Computed values

1. amorphous SiO<sub>2</sub> film on amorphous InGaZnO<sub>4</sub>, added F atom (bonded to 1 Ga at 1.90 Å and 1 In at 2.19 Å with an angle of 115°; 1.3 Å into the amorphous InGaZnO4 from the interface) at an O vacancy with added F (charge +1; 1.3 Å into the amorphous InGaZnO4 from the interface) in a stack: HSE06 (remark: one small model of the interface; includes a wider rearrangement of the stack) intrinsic-atomic-orbital (IAO) charge of F (ground state) -0.52 e